r²SCAN predicts that stannite CZGeS has a ΔH$_{f}$ of -0.6 eV per atom. GGA-PBEsol gives c-sodium tetrathioantimonate a ΔH$_{f}$ of -0.8 eV per atom. GGA-PBEsol predicts that KZn4SnAs2 in P-6m2 has a ΔH$_{f}$ of -0.2 eV per atom. r²SCAN predicts that monoclinic YHf$_{2}$NbO$_{8}$ in P2/c has a ΔH$_{f}$ of -3.6 eV per atom. r²SCAN predicts that tetragonal zinc tetraphosphide in P4$_{1}$2$_{1}$2 has a ΔH$_{f}$ of -0.1 eV per atom. r²SCAN gives SrAg2Si2 in I4/mmm a ΔH$_{f}$ of -0.3 eV per atom. DFT-LDA predicts that tetragonal LaPdCuSi$_{2}$ in I$\bar{4}$m2 has a ΔH$_{f}$ of -0.8 eV per atom. r2SCAN+rVV10 gives trigonal BiCu$_{2}$I$_{2}$ in P$\bar{3}$m1 a ΔH$_{f}$ of -0.1 eV per atom.